r2SCAN molecular dynamics gives the recoil ejection of NH3 from the surface of initially bare TiN(100), then modified (added H: 16.8 per nm²) (kick along the outward normal to the group NH3 as a whole, which has 1 N-Ti bond to the surface and whose N lies 0.49 Å below the highest atom, 0.71 nm² cell at 0 K, one trajectory after a recoil of 1.636 eV) (remark: may be off, as the trajectory didn't conserve energy well) a F_restoring on NH₃ at t = 13.3 fs of 1.19 eV/Å, a F_restoring on NH₃ at t = 28.3 fs of 0.79 eV/Å, a F_restoring on NH₃ at t = 49.3 fs of 0.37 eV/Å, a F_restoring on NH₃ at t = 76.3 fs of 0.11 eV/Å and a F_restoring on NH₃ at t = 106.3 fs of 0.02 eV/Å.